First-principles data

Compound  Case  Functional  Remark  Result
gaseous Cr(CO)4(PH3)  name: tetracarbonyl(phosphine)chromium  ωB97M-V//ωB97X-D3(BJ)  not checked against measurements  vertical electron affinity 1.26 eV; adiabatic electron affinity 1.49 eV; anion vertical detachment energy 1.86 eV
gaseous Co(NMe2)2  name: bis(dimethylamido)cobalt  CCSD(T)//ωB97X-D3(BJ)  not checked against measurements; spin-contaminated; not a one-electron transition, so may not be a spectrum's first strong band  vertical electron affinity 1.08 eV; anion vertical detachment energy 1.22 eV
gaseous Mn(SiH3)(CO)4  name: tetracarbonyl(silyl)manganese  B2GP-PLYP-D3(BJ)//ωB97X-D3(BJ)  not checked against measurements; the double hybrid and the other functionals disagree  vertical electron affinity 3.07 eV
gaseous Cu(MeCp)2  name: bis(methylcyclopentadienyl)copper  ωB97M-V//ωB97X-D3(BJ)  not checked against measurements  vertical electron affinity 1.63 eV; adiabatic electron affinity 2.05 eV